Crystal & Symmetry & Case & Functional & Result \\
\hline
Sn3Ge4Te7 & C2/m, no. 12 & -1.5% (010) biaxial strain & DFT (PBE) & energy relative to the unstrained cell 4.365 meV/atom; mean in-plane stress, positive in tension -1.571 GPa \\
FePdNi2 & R3m & -2% uniaxial strain along [0001] & DFT (r2SCAN) & magnetic moment 1.20 μB per atom \\
Fe7Sn4 & P-6m2, no. 187 & - & DFT (PBE) & volume 15.6 Å³ per atom \\
SnSi6C7 & R3m, no. 160 & - & DFT (PBE) & formation energy -0.03 eV per atom \\